Q: What does TASK give for P on Si's site with added H near the interface of HfSiO4 on Si(001) (3.2 Å into the Si from interface 1, the upper (001) face of Si against HfSiO4) (remark: one site in one model; one charge is only metastable; its depth differs with its charge; the same calculation in HSE06 missed its lab check)?
A: The defect level (+1/0) above E_V of silicon is -0.47 eV.

Task: estimate the r2SCAN result for B on Si's site near the interface of SiO2 on Si(001) (model 2) (0.6 Å into the amorphous SiO2 from interface 1) (remark: one site in one model; the same calculation in HSE06 missed its lab check).
Answer: defect level (+1/0) above E_V of silicon 0.01 eV and defect level (0/-1) above E_V of silicon 0.70 eV